formula; symmetry; measured; method; incompressibility [GPa]
NaAlSi3O8; P-1; bulk modulus 55 GPa (low albite, single crystal, high-pressure X-ray diffraction); r²SCAN; 62
A-site-ordered perovskite YCu3Mn4O12; Im-3; -; r²SCAN; 231
orthorhombic CsNa5Hg3; Cmcm; -; r²SCAN; 11
tetragonal ordered Cd0.5Zn0.5Se; P-4m2; -; r²SCAN+rVV10; 60
BaSrGdBiO6; P-1; -; r²SCAN; 125
inverse perovskite Er3InN; -; -; r²SCAN; 100
tetragonal YAu2Si2; I4/mmm; -; GGA-PBEsol; 131
2H-AuAlO2; P6_3/mmc; -; r²SCAN+rVV10; 201